Simulation summary

EAM (force field) gives PtPd4Au4 in I4/mmm a bulk modulus K of 176 GPa.
PBEsol gives TaHfVO6 in P4_2nm, no. 102 a bulk modulus K of 225 GPa.
SevenNet-0 (machine-learned potential) gives CrTiHfSi2 in Cmmm, no. 65 (remark: doubtful: it relaxed to a cell whose proportions differ from the given one's by over 8%) a bulk modulus K of 166 GPa.
optB88-vdW predicts that Hf2CN4 in P-3m1, no. 164 has a bulk modulus K of 175 GPa.
SevenNet-0 (machine-learned potential) gives Pt4Ru4Mo4W3Ta in Immm, no. 71 a bulk modulus K of 289 GPa.
PET-OMat-S (machine-learned potential) gives NiCo2La6 in P-31m, no. 162 a bulk modulus K of 24 GPa.
PET-OMat-S (machine-learned potential) gives InCo4S8 in F-43m, no. 216 a bulk modulus K of 67 GPa.
PET-OMat-S (machine-learned potential) gives Cu6PtNiCo2 in Pm, no. 6 a bulk modulus K of 167 GPa.
PET-OMAD-S (machine-learned potential) predicts that YZr4N4 in I4/m has a bulk modulus K of 190 GPa.
PET-OMat-S (machine-learned potential) predicts that NiCu5Al4 in P3m1 has a bulk modulus K of 111 GPa.
HSE06 predicts that ordered Cs0.5K2.5H2F in C2/m, no. 12 has a bulk modulus K of 18 GPa.
MACE-MPA-0 (machine-learned potential) predicts that Ni4PdMn in P4mm, no. 99 has a bulk modulus K of 166 GPa.
PBEsol gives ScGa2AlO6 in C2/c a bulk modulus K of 175 GPa.
EAM (force field) predicts that Cu2Ag5 in I4/mmm, no. 139 has a bulk modulus K of 111 GPa.
r²SCAN predicts that AuCu6In2 in C2/m has a bulk modulus K of 127 GPa.
HSE06 predicts that NbTiZrSb in I4/mmm, no. 139 has a bulk modulus K of 135 GPa.
PBEsol predicts that Pd4Nb in I4/m, no. 87 has a bulk modulus K of 218 GPa.
PET-OMAD-S (machine-learned potential) gives V3N2 in R-3c a bulk modulus K of 270 GPa.
SevenNet-0 (machine-learned potential) predicts that Ga4CoCa in Cmcm, no. 63 has a bulk modulus K of 61 GPa.
SevenNet-0 (machine-learned potential) gives CuY2Mg3 in P6_3/mmc, no. 194 a bulk modulus K of 46 GPa.
PBEsol predicts that In5Y4Ba in P4/mmm, no. 123 has a bulk modulus K of 53 GPa.
r²SCAN predicts that Ga2CuAgTe3Se in P1, no. 1 has a bulk modulus K of 53 GPa.
PBEsol predicts that Ca3Ir2Zn3 in Cmcm has a bulk modulus K of 60 GPa.
PBEsol predicts that W3Te4 in R-3, no. 148 has a bulk modulus K of 44 GPa.